Calculated properties

Calculations on thermal ALD cycle Ru(EtCp)2/purge/H2O/purge for Ru growth on Ru(10-15) (doses: 10 Pa for 2 s then 100 Pa for 10 s, with 5 s purges) with a mean-field microkinetic model on RPBE//rev-vdW-DF2 (worse than guessing on published processes) (remark: this model missed its lab check; every site acts as a step edge in the model; the precursor already loosens a ligand as it lands; the model has no sink for the precursor's carbon, so any that stays limits growth; no growth of Ru; that may be false, as this functional puts deposition too far uphill) yield a net Ru growth per cycle (200 °C) of 0.00 atoms/nm² and a net Ru growth per cycle (300 °C) of 0.053 atoms/nm².
Calculations on thermal ALD of RuSi with RuH2(PF3)4 as the first precursor and SiHCl3 then H2 as co-reactants on the Ru/Si-terminated (110) face of CsCl-structured RuSi (doses: 10 Pa for 2 s then 100 Pa for 10 s then 100 Pa for 10 s, with 5 s purges) with a mean-field microkinetic model on r²SCAN+rVV10//rev-vdW-DF2 (worse than guessing on published processes) (remark: this model missed its lab check; growth from the precursor alone may be false; some by-products' volatility is assumed; no growth of RuSi, with solid RuP favoured; that may be false, as this functional puts deposition too far uphill; not yet steady) yield a net Ru growth per cycle (100 °C) of 0.043 atoms/nm² and a net Si growth per cycle (100 °C) of 0.021 atoms/nm².